{"formula": "GaBrI₂", "sg": "Cm", "xc": "DFT (LDA)", "incompressibility [GPa]": 13}
{"formula": "CoCu₂Ag₂", "sg": "P3m1", "case": "16 GPa", "xc": "MACE-MPA-0 (machine-learned potential)", "lowest zone-center optical phonon frequency (negative if imaginary) [cm-1]": 81.19}
{"formula": "WRu₂Ni", "sg": "I4/mmm", "case": "at the lattice parameters of WCo₂Ni", "xc": "SevenNet-0 (machine-learned potential)", "lowest zone-center optical phonon frequency (negative if imaginary) [cm-1]": 169.7}
{"formula": "BAl3Sb4", "sg": "R3m", "case": "at 1.5 GPa", "xc": "DFT (PBEsol)", "remark": "without LO-TO splitting", "highest phonon wavenumber at q = 0 (without LO–TO splitting) [cm-1]": 553}
{"formula": "cristobalite-type boron arsenate", "case": "-2.4% isotropic strain within the (110) plane", "xc": "RS-DDH", "calculated E_g (direct) [eV]": 8.549}
{"formula": "LuAgO₂", "sg": "P6₃/mmc", "xc": "PBEsol+U+D3", "calculated E_g (direct) [eV]": 2.245}
{"formula": "BaMgGa₂Al", "sg": "I-4m2", "xc": "hybrid DFT (HSE06)", "remark": "without LO-TO splitting", "highest phonon wavenumber at q = 0 (without LO–TO splitting) [cm-1]": 237}
{"formula": "FeCo₂PdN", "sg": "P4/mmm", "case": "sheared by +1.12% between the [110] and [001] axes", "xc": "DFT (r2SCAN)", "density of states N(E) averaged over approximately E_F ± 0.2 eV [states/eV per atom]": 0.569, "spin polarization ratio near the Fermi energy [%]": -75.03, "max. atomic spin moment m_s [Bohr magnetons]": 2.938, "E_strained − E_unstrained [meV per atom]": 0.349, "shearing stress [GPa]": 0.903}